Crystal	Space group	Case	Functional	Remark	Result
HfZrO4	Pmmn, orthorhombic	uniaxially strained by +0.8% along [001]	PET-OMat-S (machine-learned potential)	-	strain energy per atom 0.579 meV/atom; stress along the uniaxial loading direction (positive for tension) 1.974 GPa
KNbO3	Amm2, orthorhombic	+2% strain along [100], no Poisson relaxation	DFT (LDA)	-	strain energy per atom 6.411 meV/atom; stress along the uniaxial loading direction (positive for tension) 7.932 GPa
CuInO2	R3m, rhombohedral	uniaxially strained by +1.5% along [11-20]	DFT (r2SCAN)	-	strain energy per atom -4.842 meV/atom; stress along the uniaxial loading direction (positive for tension) -3.017 GPa
FeCoB2	I-4m2, tetragonal	uniaxially strained by +1% along [100]	PET-OMat-S (machine-learned potential)	-	strain energy per atom 0.660 meV/atom; stress along the uniaxial loading direction (positive for tension) 2.696 GPa
CdPb5O6	-	sheet, uniaxial strain of -0.5% in the sheet plane, transverse to the shortest primitive vector	PET-MAD-S 1.6 (machine-learned potential)	-	strain energy per atom 0.027 meV/atom; in-plane uniaxial stress (+ tensile, − compressive) -0.044 N/m
WSiC2	P63mc	-3% biaxial strain in the (0001) plane, other dimensions held	MACE-MPA-0 (machine-learned potential)	-	strain energy per atom 31.42 meV/atom; mean in-plane stress (negative in compression) -16.33 GPa
TiO2	Pnma	+0.75% shear strain between [100] and [010]	Buckingham (force field)	doubtful: it relaxed to a cell whose proportions differ from the given one's by over 8%	strain energy per atom 0.075 meV/atom; shearing stress 0.145 GPa
CrMoN2	Pmm2	+2% biaxial strain in the (001) plane, other dimensions held	PET-OMat-S (machine-learned potential)	-	strain energy per atom 18.21 meV/atom; mean in-plane stress (negative in compression) 14.62 GPa